Q: What does PBEsol on HSE06 geometries give for the (Mn(Ga) + Li(Ga)) complex in wurtzite GaN (charge 0, spin 1, about Cs symmetry, nucleus: Ga with 4 N at 1.93 to 2.01 Å, 3.2 Å from the atom with the most spin, mean of 2 alike)?
A: The quadrupole coupling eQVzz/h of ⁶⁹Ga is 19.0 MHz and the net spin on the atom (in its Voronoi cell) is 0.010 electrons.